- gaseous BF3(SMe2), name: (dimethyl sulfide)trifluoroboron: B2GP-PLYP-D3(BJ)//ωB97X-D3(BJ) (remark: not checked against measurements) IP_vert 10.50 eV, adiabatic ionisation potential (AIP) for forming the cation as weakly bound fragments 8.74 eV, adiabatic electron affinity EA_ad (anion fragments into a weakly bound complex) 0.37 eV, anion VDE (anion is a weakly bound complex of fragments) 3.99 eV
- Si dangling bond with three O neighbors and an added H atom near the polar 4H-SiC/SiO2 interface, 4.6 Å inside the amorphous SiO2 layer from interface 1, which it forms with the Si face ((0001)) of 4H-SiC: HISS (remark: one site in one model; a lower structure may be missing; the same calculation in HSE06 missed its lab check) passivation energy (negative if exothermic) relative to molecular H2, for EF at the 4H-SiC mid-gap -1.48 eV
- the reaction AlHF* → AlF* + H* on Ru(0001): harmonic transition-state theory on optB88-vdW//rev-vdW-DF2 (remark: the same calculation in rev-vdW-DF2 missed its lab check on barriers) log10 kb (s⁻¹ per site, unit coverages) at 300 °C 12.5
- amorphous InGaZnO4 (cooled at 270 K/ps), 24 In atoms, defect-free, quenched sample 7: LAK on r²SCAN geometries (remark: such values missed their lab check, which had only other elements; a learned potential made the glass) avg. ¹¹⁵In QCC magnitude (C_Q, all sites) 204 MHz, average absolute nuclear quadrupole coupling constant (C_Q) of ¹¹⁵In for the 9 sites with 5-fold oxygen coordination 227 MHz, average absolute nuclear quadrupole coupling constant (C_Q) of ¹¹⁵In for the 13 sites with 6-fold oxygen coordination 189 MHz
- AlMe3 adsorbed on zinc-blende ZnS(110), with one H2S for each top Zn, a third of them split into SH and H, coverage 0.82 per nm², intact: r²SCAN+rVV10 substrate deformation energy E_def,sub 0.10 eV, distortion energy of the adsorbate, E_dist,ads 0.26 eV, interaction energy between the distorted adsorbate and distorted surface -1.32 eV, change in nonlocal dispersion energy on adsorption -0.30 eV
- hydroxylated monoclinic HfO2(-111), with 2.3 terminal OH and 2.3 bridging OH per nm², Cl atom (bonded to Hf of the surface; accepting an H bond from O) of reacted SiMe3Cl (split into C3H9Si (on O) and Cl (on Hf)), coverage 0.76 per nm²: PBEsol ΔSCF on r²SCAN+rVV10 geometries (remark: not checked against measurements; other products may be lower) Cl 2p3/2 CLS w.r.t. the Si-bound Cl site of gas-phase TMSCl -2.08 eV
- the aqueous cleavage of the Si-N bond of Si(NH2)2F-NHSiH3 (a cluster model of silicon nitride) by H3PO4, 1 further explicit water, etchant at 1 mol/L, associative path: LC-ωPBE-D3(BJ)/SMD//B3LYP-D4 (remark: this method missed its lab check) reactant-complex free energy at 25 °C, referenced to the free reactants -0.2 kJ/mol, first transition-state free energy referenced to the reactants at infinite separation (silicon–oxygen bond formation, 25 °C) 7.8 kJ/mol, G(first intermediate, adduct) − G(separated reactants) at 25 °C -45.6 kJ/mol, TS2 free energy vs. free reactants (2 H transfers, 25 °C) -32.0 kJ/mol, G_rel of intermediate 2 (adduct, 25 °C, reference: reactants at infinite separation) -76.9 kJ/mol, ΔG‡ for Si-O bond formation via TS3 measured from the separated reactants at 25 °C -47.7 kJ/mol
- interface-adjacent H interstitial at the coherent Al0.25Ga0.75N/GaN(0001) heterointerface, 0.1 Å into the Al0.25Ga0.75N from interface 2, the N face, (000-1), of GaN against Al0.25Ga0.75N, bonded to 1 Ga + 1 N at charge +1, bonded to 1 Al + 2 Ga at charge -1: HISS (remark: one site in one model; one charge is only metastable; its depth differs with its charge; the same calculation in HSE06 missed its lab check) E(+1/0) − EV, with EV of GaN 4.17 eV
- β-Si3N4(0001) with 6.0 NH2 and 6.0 NH per nm², reaction N-H* + SiH2Cl2 → N-SiH2Cl* + HCl (first ligand exchange), 1.50 nm² cell: transition-state theory on ωB97M-V//r²SCAN+rVV10 with a CCSD(T) cluster correction (remark: r2SCAN+rVV10 missed its lab check on barriers; the products lie above the transition state; the saddle may be that of another motion) common logarithm of the rate constant in s⁻¹ for the adsorbed reactant to cross the barrier at 300 °C 9.6, common logarithm of the rate constant in s⁻¹ for the adsorbed reactant to cross the barrier at 400 °C 10.0
- Ca-doped polar orthorhombic (Pca2_1) Hf0.5Zr0.5O2 with Ca on 3.12% of cation sites, compensating vacancies on 1.56% and uncompensated vacancies on 1.56% of the O sites, cell relaxed to zero stress, single Zr16Hf15CaO62 SQS, lowest-energy polarization inversion path found with no imposed uniformity, 32 f.u.: r²SCAN+rVV10 (remark: the saddle is unconfirmed) VTS per cation 33.62 Å³, computed E_gap (at the transition state) 1.65 eV
- step Al(N(CH3)2)* → Al* + N(CH3)2* on the (110) face of CoAl, Al/Co-terminated: rev-vdW-DF2 (remark: this method puts whole depositions too far uphill) ΔE_rxn (species adsorbed separately) 0.64 eV
- NH2-terminated α-cristobalite SiO2(101) (4.9 NH2/nm²), reaction aniline → NHPh* + H* (by N-H scission, opening one of the surface's Si-O bonds), 1.63 nm² surface unit cell, gas-phase pressure of 10 Pa: transition-state theory on rev-vdW-DF2//r²SCAN+rVV10 (remark: this method missed its lab check on sticking probabilities; the product can fall back, so it assumes a further step that takes 1 s; the slab has a lower form; the surface is metastable, as it has a lower form; with estimated vibrations) log₁₀ of the net reaction rate per surface site (s⁻¹) at 150 °C, side reactions ignored -23.3, log₁₀ of the net reaction rate per surface site (s⁻¹) at 250 °C, side reactions ignored -21.6, log₁₀ of the net reaction rate per surface site (s⁻¹) at 350 °C, side reactions ignored -20.4, log₁₀ of the net reaction rate per surface site (s⁻¹) at 450 °C, side reactions ignored -19.5
- the reactant complex of the gas-phase oxidative addition RhCp(CO) + H2O → RhHCp(OH)(CO), singlet: PBE0-D3(BJ)//ωB97X-D3(BJ) (remark: not checked against measurements) H(298 K) − ΣH(free reactants, 298 K) -71.3 kJ/mol
- Cu2O(100) with 5.6 bridging OH per nm² (a model of copper's native oxide), reaction O-H* + MoCl5 → O-MoCl4* + HCl at a full inhibitor layer of acetylacetone (enol) (bound by Hacac + OH* → C5H7O2* + H2O; 2.8 per nm²), less one molecule per cell,, 1.43 nm² cell, gas at 10 Pa: transition-state theory on r²SCAN+rVV10 (remark: not checked against measurements; an unconfirmed saddle; with estimated vibrations) log₁₀ of the net reaction rate per surface site (s⁻¹) at 250 °C, side reactions ignored 3.7, log₁₀ of the net reaction rate per surface site (s⁻¹) at 400 °C, side reactions ignored 4.1, log₁₀ of the net reaction rate per surface site (s⁻¹) at 550 °C, side reactions ignored 4.0
- the gas-phase reaction Ru(C2H5)Cp(CO)2 + SiH(OSiH3)3 → RuHCp(CO)2 + Si(OSiH3)3(CH2CH3), second reactant: a molecular model of a hydride; surface modeled: silica: PW6B95-D3(BJ)//ωB97X-D3(BJ) (remark: not checked against measurements; DFT didn't confirm the whole path; part of the path wasn't followed, so the barrier may be higher) enthalpy of the singlet transition state relative to the separated reactants at 298 K 175.3 kJ/mol
- reaction Mo((CH3)3CNH)(NH)* → Mo((CH3)3CN)(NH)* + H* on Mo/N-terminated β-Mo2N(001): harmonic transition-state theory on optB88-vdW//rev-vdW-DF2 (remark: the same calculation in rev-vdW-DF2 missed its lab check on barriers; the barrier may be too low, as DFT didn't follow the whole path) log10 of the rate constant of the forward reaction in s⁻¹ at 200 °C 6.2, log10 of the rate constant of the forward reaction in s⁻¹ at 300 °C 7.4, log10 of the rate constant of the forward reaction in s⁻¹ at 400 °C 8.3
- gas-phase dissociation In(allyl)Me2 → In(allyl)Me + CH3: r²SCAN-D4//ωB97X-D3(BJ) (remark: not checked against measurements) 0 K bond dissociation energy 2.35 eV
- gas-phase dissociative ionization e⁻ + ZnMe(NEtMe) → ZnMe + NEtMe⁺ (rearranged) + 2 e⁻: B2GP-PLYP-D3(BJ)//ωB97X-D3(BJ) (remark: not checked against measurements) thermochemical threshold at 0 K 8.19 eV
- 4H-SiC (P63mc), B on C's site next to a vacancy of C, 4H polytype, charge -1, on the C site with 4 Si at 1.89 Å, atom: C with 4 Si at 1.85 to 1.89 Å, 3.1 Å from the defect: HSE06 ΔSCF on r²SCAN geometries (remark: such values missed their lab check) C 1s binding energy shift with respect to the corresponding site in the pristine bulk -0.68 eV, C 1s core-level shift with respect to the site-averaged pristine bulk value -0.71 eV
- reaction O2* → 2 O* on Ni-terminated δ-Ni2Si(100) (axes b < a < c): optB88-vdW//rev-vdW-DF2 (remark: not checked against measurements) ΔE_rxn (species adsorbed separately) -3.63 eV
- solid Zr(C8H14NO2)2(OtBu)2 (C8H14NO2 has SMILES CC1(C)COC(C(C)(C)[O-])=N1), molecular solid, space group P21/c, 4 f.u. per primitive cell, ordered approximation to the disordered crystal: r²SCAN+rVV10//rev-vdW-DF2 (remark: the same calculation in rev-vdW-DF2 missed its lab check on differences between like compounds) E_sub (no ZPE or thermal corrections) 142.1 kJ/mol, subl. enthalpy (298 K, ΔE_static − 2RT approximation) 137.1 kJ/mol
- bixbyite In2O3 (Ia-3), N on O's site next to interstitial H, charge +1, spin 1/2, about C1 symmetry, nucleus: In with 5 O at 2.14 to 2.32 Å and 1 N at 2.15 Å, 2.15 Å from the atom with the most spin: PBEsol on HSE06 geometries (remark: this charge is never the stable one) net unpaired spin inside the atomic Voronoi polyhedron -0.005 electrons
- the aqueous cleavage of the Si-N bond of SiH2(NH2)-NHSiH3 (a cluster model of hydrogen-rich nitride or polysilazane) by HF2⁻, 3 further explicit waters, etchant at 1 mol/L, associative path: PBE0-D3(BJ)/SMD//B3LYP-D4 (remark: this method missed its lab check) ΔG(separated reactants → adduct IM3) at 25 °C -2.0 kJ/mol, relative free energy of the product complex (PC) at 25 °C, with the sum of the isolated reactants set to zero -40.8 kJ/mol
- bare Cu(111) surface relative to amorphous Ta2O5 with 4.7 OH nm⁻², initial uptake of dichlorobis(cyclopentadienyl)hafnium with no inhibitor, P_prec = 10 Pa: transition-state theory on r²SCAN+rVV10 (no better than guessing on published processes) (remark: this method missed its lab check on sticking probabilities; first steps on ideal surfaces, not a film's selectivity; one patch of a glass that a learned potential made; the limits are for a further step that takes 1 s or no time; the slab has a lower form; this approach missed its lab check on selectivity; uptake on Cu(111) may be too high) lower estimate of log10 of the relative uptake rate, Cu(111) vs. Ta2O5, at T = 150 °C -3.1, lower estimate of log10 of the relative uptake rate, Cu(111) vs. Ta2O5, at T = 250 °C -5.3, lower estimate of log10 of the relative uptake rate, Cu(111) vs. Ta2O5, at T = 350 °C -4.6, maximum log10 ratio of uptake rates, Cu(111) over Ta2O5, at 150 °C (upper bound) 0.0, maximum log10 ratio of uptake rates, Cu(111) over Ta2O5, at 250 °C (upper bound) 0.1, maximum log10 ratio of uptake rates, Cu(111) over Ta2O5, at 350 °C (upper bound) 0.5
- amorphous Al2O3 with 7.2×10¹⁴ OH/cm², GeCl4 adsorbed, slab cell with a surface area of 1.11 nm²: transition-state theory on r²SCAN+rVV10 (remark: not checked against measurements; includes a surface proton's move; one patch of a glass that a learned potential made; the slab has a lower form) Arrhenius desorption activation energy of the intact molecule at 250 °C 0.78 eV, log10 of the pre-exponential factor for molecular desorption in s⁻¹ at 250 °C 17.1, log10[k_des,mol (s⁻¹)] at 150 °C 7.8, log10[k_des,mol (s⁻¹)] at 250 °C 9.6, log10[k_des,mol (s⁻¹)] at 350 °C 10.8, log10[k_des,mol (s⁻¹)] at 450 °C 11.6
- SiBr2N(CH3)2(ads) → N(CH3)2(ads) + SiBr2(ads) on Si-terminated t-MoSi2(112): harmonic transition-state theory on rev-vdW-DF2 (remark: this method missed its lab check on barriers) log10 of the rate constant of the forward reaction in s⁻¹ at 200 °C 10.4, log10 of the rate constant of the forward reaction in s⁻¹ at 300 °C 10.9, log10 of the rate constant of the forward reaction in s⁻¹ at 400 °C 11.3, log10 kb (s⁻¹ per site, unit coverages) at 300 °C 10.4
- Ir (iridium) (Fm-3m), N(i) diffusion, at 1 bar N2, assuming a dilute solution and no compound formation: PBEsol + harmonic transition-state theory on rescaled r²SCAN geometries and vibrations (remark: the same calculation in r2SCAN missed its lab check on diffusivities) base-10 logarithm of the permeability in atoms per meter per second at 100 °C -49.8, base-10 logarithm of the permeability in atoms per meter per second at 400 °C -19.5, base-10 logarithm of the permeability in atoms per meter per second at 800 °C -5.4
- the gas-phase reaction SnH3(SiH3) → SnH2(SiH3) + H: a collision-limit estimate on CCSD(T)//PBE0-D3(BJ) (remark: not checked against measurements) log₁₀ of the upper-bound high-pressure-limit rate coefficient in s⁻¹ at 200 °C -17.2, log₁₀ of the upper-bound high-pressure-limit rate coefficient in s⁻¹ at 300 °C -11.2, log₁₀ of the upper-bound high-pressure-limit rate coefficient in s⁻¹ at 400 °C -6.9
- W (tungsten) (Pm-3n), H–vacancy complex, the lowest of the inequivalent W sites, H next to 4 W, including the vacancy's formation, H taken from H2 gas: PBEsol on rescaled r²SCAN geometries (remark: not checked against measurements) solution energy without ZPE correction 3.25 eV, solution energy E_sol with r²SCAN ZPE 3.26 eV
- diffusion of the N vacancy along the (11-22) twin boundary in WC-type TaN: r2SCAN (remark: not checked against measurements) defect segregation energy with respect to bulk TaN (negative = bound) -1.61 eV
- Si-terminated tetragonal WSi2(112) surface with one Si atom at 2.5 Å depth replaced by Ti: RPBE on rescaled rev-vdW-DF2 geometries (remark: the same calculation in rev-vdW-DF2 missed its lab check on pure metals) substitution energy E_sub (Ti on the Si site, elemental solid reference states) 0.24 eV, solute segregation energy (zero at the corresponding site 4.4 Å deep, negative where this site is more stable) -0.38 eV
- Si(111)-Cl surface with 1.7 nm⁻² of additional adsorbed Cl on top of one Cl per top Si atom, reaction HCl(g) → Cl(surface) + 1/2 H2(g), A = 1.15 nm² per surface cell: RPBE//r²SCAN+rVV10 (remark: r2SCAN+rVV10 missed its lab check on metals; a rebuilt layer, which a real surface needn't reach) mean reaction energy between zero coverage and this coverage 1.03 eV